Calculated properties

Compound  Symmetry  Case  Theory  Remark  Result
monoclinic HfO2  P21/c  Au on Hf's site, charge +2, spin 1/2, about C1 symmetry, nucleus: O with 1 Au at 2.01 Å and 2 Hf at 2.16 to 2.22 Å, 2.64 Å from the atom with the most spin  r²SCAN on HSE06 geometries  in a test radical the isotropic part was over 25% off the all-electron value  ¹⁷O isotropic hyperfine coupling constant -7.40 MHz; anisotropic ¹⁷O hyperfine coupling constant b (A∥ = a + 2b) -7.15 MHz
α-Al2O3  R-3c  Sb on Al's site, charge -1, spin 1/2, about C3 symmetry, nucleus: O with 3 Al at 1.80 to 1.90 Å, 2.61 Å from the atom with the most spin, mean of 3 alike  r²SCAN on HSE06 geometries  in a test radical the isotropic part was over 25% off the all-electron value  ¹⁷O isotropic hyperfine coupling constant -51.1 MHz; anisotropic ¹⁷O hyperfine coupling constant b (A∥ = a + 2b) -7.56 MHz
hafnon (HfSiO4)  -  oxygen–hafnium divacancy, charge -3, spin 1/2, about Cs symmetry, nucleus: O with 1 Si at 1.63 Å and 2 Hf at 2.19 to 2.28 Å, 1.63 Å from the atom with the most spin  DD-PBE0 on HSE06 geometries  -  ¹⁷O isotropic hyperfine coupling constant -79.8 MHz; anisotropic ¹⁷O hyperfine coupling constant b (A∥ = a + 2b) -14.9 MHz; Voronoi spin population of the atom 0.095 electrons
periclase (MgO)  -  substitutional P on the O site, charge 0, spin 1/2, about D3d symmetry, nucleus: O with 6 Mg at 2.06 to 2.15 Å, 3.08 Å from the atom with the most spin, mean of 6 alike  DD-PBE0 on HSE06 geometries  -  ¹⁷O isotropic hyperfine coupling constant 2.39 MHz; anisotropic ¹⁷O hyperfine coupling constant b (A∥ = a + 2b) -0.08 MHz; CQ(¹⁷O) 1.17 MHz; Voronoi spin population of the atom -0.002 electrons
β-Ga2O3  C2/m  interstitial O, charge +1, spin 1/2, about C1 symmetry, nucleus: O with 1 O at 1.31 Å and 2 Ga at 2.05 to 2.06 Å, part of the defect, 1.31 Å from the atom with the most spin  r²SCAN on HSE06 geometries  in a test radical the isotropic part was over 25% off the all-electron value  ¹⁷O isotropic hyperfine coupling constant -59.0 MHz; anisotropic ¹⁷O hyperfine coupling constant b (A∥ = a + 2b) -72.4 MHz
bixbyite In2O3  -  substitutional N on the O site, charge +3, spin 1, about C1 symmetry, nucleus: O with 4 In at 2.06 to 2.30 Å, 3.22 Å from the atom with the most spin  HSE06  -  ¹⁷O isotropic hyperfine coupling constant -2.07 MHz; anisotropic ¹⁷O hyperfine coupling constant b (A∥ = a + 2b) -2.05 MHz; CQ(¹⁷O) -1.67 MHz; asymmetry parameter η 0.53; Voronoi spin population of the atom 0.022 electrons; net s-electron spin within the atom's projector augmented-wave sphere 0.001 electrons
Si2N2O  Cmc21  P on Si's site, charge -2, spin 1/2, about C1 symmetry, nucleus: O with 1 Si at 1.62 Å and 1 P at 1.63 Å, 1.63 Å from the atom with the most spin  PBEsol on HSE06 geometries  this charge is never the stable one  ¹⁷O isotropic hyperfine coupling constant -2.43 MHz; anisotropic ¹⁷O hyperfine coupling constant b (A∥ = a + 2b) -9.52 MHz; CQ(¹⁷O) -5.01 MHz; Voronoi spin population of the atom 0.061 electrons
ZrHfO4  #7  substitutional C on the O site, polar orthorhombic phase, Hf and Zr in alternate (001) planes, charge -1, spin 1/2, on the O site with 2 Hf and 2 Zr at a mean 2.19 Å, about C1 symmetry, nucleus: O with 2 Hf at 2.08 to 2.11 Å and 1 Zr at 2.14 Å, 4.27 Å from the atom with the most spin  HSE06  this charge is never the stable one  ¹⁷O isotropic hyperfine coupling constant -9.84 MHz; anisotropic ¹⁷O hyperfine coupling constant b (A∥ = a + 2b) -2.70 MHz; CQ(¹⁷O) 1.80 MHz; asymmetry parameter η 0.51; Voronoi spin population of the atom 0.015 electrons; net s-electron spin within the atom's projector augmented-wave sphere 0.001 electrons